{"compound": "trigonal AgCuF₆", "space_group": "P312", "system": "neutral Va_F, cell size N_atoms = 24", "method": "HSE06", "remark": "doubtful", "net spin magnetic moment per cell [μ_B]": 1, "maximum local spin moment [μ_B]": 1.160}
{"compound": "tetragonal CrIr(101) surface", "space_group": "P4/mmm", "system": "d_slab = 10.7 Å", "method": "PBEsol", "remark": "doubtful", "mean nearest-neighbour distance [Å]": 2.524, "slab thickness d between the centres of the outermost atoms [Å]": 8.464, "minimum atomic pair distance r_min [Å]": 2.487}
{"compound": "tetragonal LaPt₃Sb(100) surface", "space_group": "I4mm", "system": "d_slab = 10.4 Å", "method": "r2SCAN+D3(BJ)", "surface energy [J/m^2]": 1.41}
{"compound": "hexagonal MgCuP", "space_group": "P6₃/mmc", "system": "Ga_Mg, doped with 25% gallium", "method": "PBEsol", "near-Fermi-level density of states (DOS, window half-width ≈ 0.4 eV) [states/eV per atom]": 0.186}
{"compound": "Ba2CdH6", "space_group": "I4/mmm", "method": "HSE06", "calculated largest E_g near the Fermi energy [eV]": 2.210, "calculated E_LUMO − E_HOMO [eV]": 2.210}
{"compound": "rhombohedral KLi₂AsBr₆(112̄0) surface", "space_group": "R3̄", "system": "d_slab = 13.4 Å", "method": "HSE06", "calculated energy band gap [eV]": 3.62}
{"compound": "cubic WCr₄Al", "space_group": "F4̄3m", "system": "Mn_Cr, on 1 of 16 sublattice sites", "method": "vdW-DF-C09", "near-Fermi-level density of states (DOS, window half-width ≈ 0.4 eV) [states/eV per atom]": 0.752}
{"compound": "orthorhombic Y₆Rh₅Ga(001) surface", "space_group": "Immm", "system": "d_slab = 14.5 Å", "method": "HSE06", "vacuum work function [eV]": 3.37}
{"compound": "tetragonal La₂YPt₂", "space_group": "P4/mbm", "system": "neutral Y_La, cell size N_atoms = 30", "method": "PBEsol", "near-Fermi-level density of states (DOS, window half-width ≈ 0.4 eV) [states/eV per atom]": 0.948}
{"compound": "tetragonal FePt₂Ni(100) surface", "space_group": "I4̄m2", "system": "d_slab = 9.3 Å", "method": "PBEsol", "vacuum work function [eV]": 5.08}
{"compound": "Sn3Si5", "space_group": "Fmm2", "method": "r2SCAN", "calculated largest E_g near the Fermi energy [eV]": 0.243, "calculated E_LUMO − E_HOMO [eV]": 0.243}
{"compound": "FePt₂", "system": "(101̄0)-oriented film, thickness of about 13 Å, with substitution of the outermost Fe by Ru", "method": "HISS", "remark": "doubtful", "vacuum work function [eV]": 5.09}
{"compound": "BiSb7O4S8", "space_group": "I4mm", "method": "HSE06+D3(BJ)", "remark": "doubtful: it includes the strain energy of another functional's geometry", "mixing enthalpy with respect to P4/nmm Bi₂OS₂ and P4/nmm Sb₂OS₂ [meV atom⁻¹]": -14.33}
{"compound": "Cr12FeRu2", "space_group": "I4/m", "method": "TM", "remark": "doubtful: it includes the strain energy of another functional's geometry", "mixing enthalpy with respect to I4/m Cr₄Ru and I4/m Cr₄Fe [meV atom⁻¹]": 0.386}
{"compound": "hexagonal SrTa₄O₁₁", "space_group": "P6₃22", "system": "Mn_Ta (site 2 of 2), on 1 of 8 sublattice sites", "method": "r2SCAN0", "calculated largest E_g near the Fermi energy [eV]": 1.951, "calculated E_LUMO − E_HOMO [eV]": 1.754, "net spin magnetic moment per cell [μ_B]": 2, "maximum local spin moment [μ_B]": 2.432}
{"compound": "hexagonal Nb₂Co₃Sn(101̄0) surface", "space_group": "P6₃/mmc", "system": "d_slab = 4.3 Å", "method": "r2SCAN", "near-Fermi-level density of states (DOS, window half-width ≈ 0.2 eV) [states/eV per atom]": 0.792, "maximum local spin moment [μ_B]": 1.789}